Simulation summary

r2SCAN+rVV10 with HSE06 band edges gives cubic HfO2 (110) on top of ZnTe (110) a valence offset (film less substrate) of -2.59 eV and a conduction offset (film less substrate) of 0.808 eV.